Computed values

CmS$_{2}$ (P2$_{1}$/m) (+1.6% axial strain along [001] at fixed cross-section) was studied in MS1, where its highest spin magnetic moment among all atomic sites equals 6.749 Bohr magnetons.